Calculated properties

* rhombohedral Al5As2P3 (R3m), ε_biax = +1.5% in the (0001) plane: r²SCAN computed energy band gap 1.7 eV
* tetragonal iridium aluminum germanide (Ir5Al4Ge) (P4/mmm), -2% uniaxial strain parallel to [110]: HISS computed energy band gap 0.0 eV
* trigonal WTiSe3Te (P3m1), biaxially strained by -4.5% in the (0001) plane, cell otherwise fixed: HSE06+D3(BJ) computed energy band gap 0.0 eV
* rhombohedral strontium lanthanum tin oxide (SrLa2SnO6) (R-3): mTASK computed energy band gap 5.9 eV